Simulation summary

Q: What does ωB97X-D3(BJ) give for the product complex of the vapor-phase ligand redistribution MoO2Br2 + AlI3 → MoO2BrI + AlBrI2 (singlet spin state)?
A: The r(Al–Br) for the bond made in the reaction is 2.33 angstrom and the MBO(Al–Br) for the bond formed during the reaction is 0.81.

Task: estimate the ωB97X-D3(BJ) result for the saddle point for the gas-phase NbBr5 + Al(CH3)3 → Nb(CH3)Br4 + Al(CH3)2Br ligand-exchange reaction (2-step reaction in the singlet state, step 2).
Answer: r(Al–Br) for the bond made in the reaction 2.33 angstrom and MBO(Al–Br) for the bond formed during the reaction 0.84

Task: estimate the ωB97X-D3(BJ) result for gaseous AlBr2I⁻ (doublet, anion of: dibromoiodoaluminium).
Answer: r(Al-Br) (center to ligand) 2.352 angstrom, r(Al-I) 2.574 angstrom, bond angle ∠(Br–Al–Br) 108 ° and ∠Br–Al–I 107 °

Task: estimate the ωB97X-D3(BJ) result for the saddle point for the gas-phase SiBr4 + Al(CH3)2Cl → SiBr3Cl + Al(CH3)2Br ligand-exchange reaction (singlet pathway).
Answer: Al-Br distance (forming bond) 2.44 angstrom and MBO of the forming Al–Br bond 0.62